Calculated properties

rhombohedral GeSb2S2Te2 (space group R3m), ultrathin sheet, 1 ML | HSE06 hybrid DFT | calculated lowest direct bandgap 0.478 eV